Simulation summary

K3NbO(AsO4)2 (Pnma) / r2SCANh / high-frequency dielectric constant 2.81 / lowest optical phonon frequency at Γ 13 cm⁻¹ / wavenumber of the highest vibrational mode at the Brillouin zone center with TO–LO splitting 998 cm⁻¹
Ba3LaO4 (C2/m) / r²SCAN / B_0 84 GPa